Calculated properties

Ni2TiSiO6 [P6322]
functional: r2SCAN+U
D_calc: 4.87 g/cm^3
energy above the convex hull of competing phases: 179 meV atom⁻¹